Task: estimate the r2SCAN on HSE06 geometries result for a N_{O}-H_{i} pair in α-quartz SiO2 [P3221, No. 154] (charge -1, spin 1/2, about C1 symmetry, nucleus: O with 2 Si at 1.59 to 1.66 Å, 2.58 Å from the atom with the most spin) (remark: this charge is never the stable one).
Answer: ¹⁷O C_Q -5.37 MHz and N↑ − N↓ in the atom's Voronoi cell 0.054 electrons

Task: estimate the r2SCAN on HSE06 geometries result for Ta_{Hf} in monoclinic HfO2 [P21/c, No. 14] (charge 0, spin 1/2, about C1 symmetry, nucleus: O with 1 Ta at 2.15 Å and 3 Hf at 2.15 to 2.24 Å, 2.15 Å from the atom with the most spin) (remark: the sign means little, as η is near 1).
Answer: ¹⁷O C_Q 1.10 MHz

Q: What does r2SCAN on HSE06 geometries give for C on O's site in α-Al2O3 [R-3c] (charge +3, spin 1/2, about C1 symmetry, nucleus: O with 1 C at 1.43 Å and 3 Al at 1.95 to 2.07 Å, 1.43 Å from the atom with the most spin)?
A: The ¹⁷O C_Q is -7.77 MHz and the N↑ − N↓ in the atom's Voronoi cell is 0.066 electrons.